Formula & Space group & System & Theory & Result \\
\hline
ZnBi2Se4 & R-3m & sheet, 1 layer & PBEsol+D3 & IP 5.62 eV \\
CoNi3Si2 & Pmc21 & Ge substituting for Si (next to 4 Co and 6 Ni), 1 in 8 & DFT (r2SCAN) & substitution energy 0.92 eV \\